## N₄Sr₄Zr in P1̄, #2
DFT-r2SCAN results
shear modulus: 30 GPa
Young's modulus: 80 GPa

## AsGd₃S₂ in P3̄m1, #164
r²SCAN+rVV10 results
density: 7.42 g/cm³
energy above competing phases: 7 meV/atom
cohesive energy: 5.82 eV/atom
states at Fermi level: 0.37 per eV per atom